compound & space group & functional & computed smallest direct gap [eV] \\
\hline
ordered Mg₀.₅Cd₀.₅Se & No. 156 & r2SCAN & 1.903 \\